Calculated properties

Formula	Symmetry	Method	Formation energy [eV/atom]
Nb5AuSb2	P-4m2	DFT (PBEsol)	-0.14
KSmSe2	R-3m	r²SCAN+rVV10	-2.04